First-principles data

Ga-O bond breaking by OH⁻(aq) in Ga₂O₃ modeled as a Ga(OH)F(H₂O)-OGa(OH)₂(H₂O) cluster, 3 further explicit waters, etchant at 1 mol/L, hydrolysis
functional: PBE0-D3(BJ)/SMD//B3LYP-D4
remark: this method missed its lab check; the change with temperature is unreliable; the metal has fewer neighbors than in many solids, so may react far more easily than its film; the metal may hold too few waters; ωB97M-V's barriers on metals are below measured ones; forms with a further bridge, which can be much lower, were left out
log10(k_Eyring/s⁻¹) per bond at 80 °C with 1 mol/L etchant: 9.0

Cu2O(100) with 5.6 bridging OH per nm² (a model of copper's native oxide), reaction Ru(tmm)(CO)3 → Ru(tmm)(CO)2* + CO (Ru(tmm)(CO)3 = tricarbonyl(trimethylenemethane)ruthenium) at a full inhibitor layer of acetylacetone (enol) (bound by Hacac + OH* → C5H7O2* + H2O; 2.8 per nm²), less one molecule per cell,, 1.43 nm² cell
functional: r²SCAN+rVV10
remark: not checked against measurements
ΔE_rxn (separated reactants → adsorbed products): 0.42 eV
energy of the separated products relative to the separated reactants: 0.71 eV

otherwise H-passivated Si(110) surface, reaction Ge2H6(g) → GeH3* + GeH3* (dissociative adsorption) at two bonded surface atoms (bare Ge and bare Ge), 1.25 nm² cell
functional: r²SCAN+rVV10
remark: this method missed its lab check on barriers
activation energy with respect to the adsorbed reactant: 0.75 eV
E_TS − E(separated reactants): 0.29 eV
E_a,overall (largest energy increase from any state to a later one): 0.75 eV

RuSi in Pm3̄m, no. 221, S diffusing interstitially, under 1 bar each of H2S and H2, as if the solution stayed dilute and no compound formed
functional: r²SCAN+rVV10 + harmonic transition-state theory on rescaled r²SCAN geometries and vibrations
remark: not checked against measurements; the small cell strains the interstitial, raising its energy; the small cell strains the saddle, raising its energy
common logarithm of the permeability coefficient in atoms per metre per second at 100 °C: -86.9
common logarithm of the permeability coefficient in atoms per metre per second at 400 °C: -39.3
common logarithm of the permeability coefficient in atoms per metre per second at 800 °C: -17.2

Hf adatom on a freestanding 2H-MoSe₂ monolayer
functional: r²SCAN+rVV10 + SOC
remark: such values missed their lab check
(2+/+) CTL above the VBM: -0.40 eV
(2+/+) CTL below the CBM: 1.86 eV
absolute (+2/+1) transition level (vacuum level = 0): -5.88 eV

gas-phase reaction AlH2(hfac) → Al(hfac) + H2, hfac: hexafluoroacetylacetonate
functional: transition-state theory on PBE0-D3(BJ)//ωB97M-V with Lindemann falloff
remark: the same calculation in ωB97M-V missed its lab check on main-group rates
base-10 logarithm of the reaction rate constant in s⁻¹ at 300 °C in N₂ at 100 Pa: -14.4

TiO₂ in the α-PbO₂ structure with 2 Ti replaced by Zr in a cell of 8 formula units, one quasi-random cell, stress-free
functional: LDA
remark: the same calculation in r2SCAN+rVV10 missed its lab check; these methods wrongly put other TiO2 phases below rutile; the α-PbO2-type cell's phonons weren't tested
energy with the rutile phase taken as zero: -68.2 meV per formula unit

aqueous conversion of [Ge(C2H2O3)(OH)2(H2O)] (trigonal bipyramidal, singlet, ligand bound by 1 alcohol O and 1 carboxyl O) to [Ge(C2H3O3)(OH)3] (trigonal bipyramidal, singlet, ligand bound by 1 alcohol O and 1 carboxyl O, protonated at carboxyl O), balanced by liquid water; ligand, in any protonation state: glycolate
functional: ωB97M-V/SMD//B3LYP-D4 with 12 explicit outer waters and a learned potential's vibrations
remark: not checked against measurements; unsure by about 10 kJ/mol
ΔG⦵ at 25 °C: 23.0 kJ/mol

wurtzite-structure (B4) CoO(0001) with 5.7 bridging OH per nm², standing in for the native oxide of cobalt, bis(ethylcyclopentadienyl)ruthenium adsorbed on a full inhibitor layer of acetic acid (bound by AcOH + OH* → C2H3O2* + H2O; 5.7 per nm²), less one molecule per cell,, 1.40 nm² cell, gas at 10 Pa
functional: transition-state theory on HSE06-D3(BJ)//r²SCAN+rVV10
remark: not checked against measurements; with estimated vibrations
log₁₀ of the equilibrium fractional surface coverage of the undissociated molecule at 250 °C, reactions excluded: -7.5

bixbyite In₂O₃ in Ia3̄, no. 206, O vacancy defect adjacent to substitutional Mg on the In site (Vac(O)–Mg(In)), charge +2, spin 1/2, on the In site with 6 O at a mean 2.19 Å, about C1 symmetry, nucleus: O with 1 Mg at 2.03 Å and 3 In at 2.19 to 2.36 Å, 2.44 Å from the atom with the most spin
functional: DD-PBE0 on HSE06 geometries
isotropic ¹⁷O hyperfine constant A_iso: -42.4 MHz
oxygen-17 anisotropic hyperfine constant b, defined by A∥ = a + 2b: -48.8 MHz
¹⁷O NQCC: -4.46 MHz
spin density integrated over the atom's Voronoi cell: 0.301 electrons

cleavage of hydrogen from surface-bound NH₂, with NH and H both staying adsorbed, on tetragonal WSi₂(112) terminated by silicon
functional: optB88-vdW//rev-vdW-DF2
remark: the same calculation in rev-vdW-DF2 missed its lab check; the surface itself rearranges
barrier height from the adsorbed reactant to the transition state: 1.76 eV

dangling bond on an As atom bonded to one Al, one Ga and one In, near the interface of Al₂O₃ with As-terminated In₀.₅Ga₀.₅As(001), 1.0 Å into the In0.5Ga0.5As from interface 2, the lower As-terminated (001) face of In0.5Ga0.5As against Al2O3, total charge 0, reaction: As-H → bare As + H in a nearby bond
functional: HISS
remark: one path at one site in one model; the bonds that change differ from those named; an end point may not be fully relaxed; more than one step, with one saddle converged; not checked against measurements
E_TS − E_IS: 1.43 eV

HfOsSi in Ima2, no. 46, r2SCAN structure, axes c < a < b
functional: HSE06 + Boltzmann transport with a constant relaxation time
remark: the same calculation in r2SCAN missed its lab check on Hall coefficients for a constant mean free path; so anisotropic that a polycrystal's value can lie far from the mean
ordinary Hall effect (OHE) coefficient in a weak a-axis magnetic field at 295 K (negative for electrons): 1.71 ×10⁻¹⁰ m³/C
ordinary low-field Hall coefficient R_H for B ∥ b at 295 K (negative for electrons): 10.7 ×10⁻¹⁰ m³/C
ordinary weak-field Hall coefficient at 295 K with the field along the c axis (negative for electron-like carriers): -1.53 ×10⁻¹⁰ m³/C
low-field ordinary Hall constant at 295 K, averaged over field directions (positive if hole-like): 3.62 ×10⁻¹⁰ m³/C

YAg₂ in I4/mmm, no. 139
functional: RPBE + Boltzmann transport with electron-phonon scattering
remark: the same calculation in r2SCAN missed its lab check on Hall coefficients for a constant mean free path
ordinary Hall effect (OHE) coefficient in a weak a-axis magnetic field at 295 K (negative for electrons): -3.44 ×10⁻¹⁰ m³/C
ordinary weak-field Hall coefficient at 295 K with the field along the c axis (negative for electron-like carriers): 1.15 ×10⁻¹⁰ m³/C
low-field ordinary Hall constant at 295 K, averaged over field directions (positive if hole-like): -1.91 ×10⁻¹⁰ m³/C
Hall mobility μ_H limited by electron-phonon scattering (T = 295 K, from orientationally averaged quantities): 17 cm2/V·s

Hf in P6₃/mmc, no. 194, N diffusing interstitially, in the fastest direction, nearly isotropic, under 1 bar each of NH3 and H2, as if the solution stayed dilute and no compound formed
functional: r²SCAN + harmonic transition-state theory
remark: this method missed its lab check on diffusivities; beyond the dilute limit, so only a formal value
common logarithm of the permeability coefficient in atoms per metre per second at 100 °C: 35.3
common logarithm of the permeability coefficient in atoms per metre per second at 400 °C: 30.3
common logarithm of the permeability coefficient in atoms per metre per second at 800 °C: 28.1

low-density amorphous structure of InGaZnO₄ at 4.75 grams per cubic centimetre, In atom (with a share of the trapped electrons; neighbours O at 2.10, 2.23, 2.31, 2.43 and 2.45 Å; nearest metal In at 2.81 Å; 2.02 Å from the defect) at an O vacancy (charge 0; the missing O was bonded to 3 In and 1 Ga; nearest metals In at 2.0 Å, Ga at 2.0 Å, In at 2.2 Å, In at 2.5 Å and Zn at 3.5 Å)
functional: HSE06 ΔSCF on r²SCAN geometries
remark: not checked against measurements; a learned potential made the glass
In 3d core-level binding energy shift relative to the In average in the defect-free film: -0.42 eV